SrSe [Fm-3m], on the lattice of BaSe
functional: GW (G₀W₀@PBE)
calculated direct gap E_g,dir: 3.662 eV
experimental value: unstrained SrSe (NaCl structure, Fm-3m): smallest direct gap 4.47 eV (2 K, at X)